Computed values

rev-vdW-DF2 with spin-orbit coupling gives a parallel two-layer stack with PtSe$_2$ (AbC) below and MgCl$_2$ (BcA) above (stacking notation starts at the bottom, capitals mark anions, common in-plane lattice imposed on the layers) (remark: not checked against measurements) a calculated band gap of 1.1 eV.
HSE06 on r²SCAN+rVV10 geometries predicts that Al,Cl-codoped monoclinic Hf$_{0.5}$Zr$_{0.5}$O$_2$ (P21/c) with Al on 6.25% of cation sites and Cl on 3.12% of anion sites (σ = 0, single SQS configuration, Hf$_{15}$Zr$_{15}$Al$_2$O$_{62}$Cl$_2$) (remark: not checked against measurements) has a calculated band gap (counting any defect levels) of 5.4 eV.